1. gaseous SiCl(NH2)3, name: triaminochlorosilane: binary-encounter-Bethe (BEB) theory on G0W0 levels//ωB97X-D3(BJ) (remark: not checked against measurements) total electron-impact ionization cross section at 10 eV 0.0268 Å², total electron-impact ionization cross section at 12 eV 0.610 Å², total electron-impact ionization cross section at 15 eV 2.30 Å², total electron-impact ionization cross section at 20 eV 5.51 Å², total electron-impact ionization cross section at 30 eV 10.2 Å², total electron-impact ionization cross section at 50 eV 14.0 Å²
2. gaseous Sn(vinyl)4, name: tetravinyltin: binary-encounter-Bethe (BEB) theory on Hartree-Fock orbitals with an ωB97M-V threshold (remark: not checked against measurements) total electron-impact ionization cross section at 10 eV 0.294 Å², total electron-impact ionization cross section at 12 eV 1.85 Å²
3. gaseous SiEt2, name: diethylsilicon: binary-encounter-Bethe (BEB) theory on G0W0 levels//ωB97X-D3(BJ) (remark: not checked against measurements) total electron-impact ionization cross section at 10 eV 0.556 Å², total electron-impact ionization cross section at 12 eV 1.34 Å², total electron-impact ionization cross section at 15 eV 3.15 Å², total electron-impact ionization cross section at 20 eV 7.03 Å², total electron-impact ionization cross section at 30 eV 12.3 Å², total electron-impact ionization cross section at 50 eV 16.0 Å²
4. gaseous WH4, name: tungsten tetrahydride: binary-encounter-Bethe (BEB) theory on G0W0 levels//ωB97X-D3(BJ) (remark: not checked against measurements) total electron-impact ionization cross section at 10 eV 0.160 Å², total electron-impact ionization cross section at 12 eV 0.511 Å², total electron-impact ionization cross section at 15 eV 2.00 Å², total electron-impact ionization cross section at 20 eV 4.16 Å², total electron-impact ionization cross section at 30 eV 6.53 Å², total electron-impact ionization cross section at 50 eV 7.87 Å²
5. gaseous RuOBr3, name: tribromooxoruthenium: binary-encounter-Bethe (BEB) theory on Hartree-Fock orbitals with an ωB97M-V threshold (remark: not checked against measurements) total electron-impact ionization cross section at 10 eV 0.0203 Å², total electron-impact ionization cross section at 12 eV 0.390 Å²
6. gaseous Si(SiH3)3, name: tris(silyl)silicon: binary-encounter-Bethe (BEB) theory on G0W0 levels//ωB97X-D3(BJ) (remark: not checked against measurements) total electron-impact ionization cross section at 10 eV 0.350 Å², total electron-impact ionization cross section at 12 eV 1.34 Å², total electron-impact ionization cross section at 15 eV 4.25 Å², total electron-impact ionization cross section at 20 eV 9.21 Å², total electron-impact ionization cross section at 30 eV 15.2 Å², total electron-impact ionization cross section at 50 eV 18.4 Å²
7. gaseous Sn(hmds)(OH), name: (bis(trimethylsilyl)amido)(hydroxo)tin: binary-encounter-Bethe (BEB) theory on Hartree-Fock orbitals with an ωB97M-V threshold (remark: not checked against measurements) total electron-impact ionization cross section at 10 eV 0.421 Å², total electron-impact ionization cross section at 12 eV 1.34 Å², total electron-impact ionization cross section at 15 eV 4.04 Å², total electron-impact ionization cross section at 20 eV 11.3 Å², total electron-impact ionization cross section at 30 eV 21.5 Å², total electron-impact ionization cross section at 50 eV 29.5 Å²
8. gaseous Fe(CO)(NO), name: carbonyl(nitrosyl)iron: binary-encounter-Bethe (BEB) theory on Hartree-Fock orbitals with an ωB97M-V threshold (remark: not checked against measurements; its ionization threshold is unsure; spin-contaminated) total electron-impact ionization cross section at 10 eV 0.303 Å², total electron-impact ionization cross section at 12 eV 0.636 Å², total electron-impact ionization cross section at 15 eV 1.21 Å²
9. gaseous CrBr, name: chromium monobromide: binary-encounter-Bethe (BEB) theory on G0W0 levels//ωB97X-D3(BJ) (remark: not checked against measurements) total electron-impact ionization cross section at 10 eV 0.363 Å², total electron-impact ionization cross section at 12 eV 1.50 Å², total electron-impact ionization cross section at 15 eV 3.18 Å², total electron-impact ionization cross section at 20 eV 5.22 Å², total electron-impact ionization cross section at 30 eV 7.58 Å², total electron-impact ionization cross section at 50 eV 9.17 Å²
10. gaseous FeBr(CO)4, name: bromotetracarbonyliron: binary-encounter-Bethe (BEB) theory on G0W0 levels//ωB97X-D3(BJ) (remark: not checked against measurements) total electron-impact ionization cross section at 10 eV 0.283 Å², total electron-impact ionization cross section at 12 eV 1.22 Å², total electron-impact ionization cross section at 15 eV 2.64 Å², total electron-impact ionization cross section at 20 eV 5.68 Å², total electron-impact ionization cross section at 30 eV 11.5 Å², total electron-impact ionization cross section at 50 eV 17.0 Å²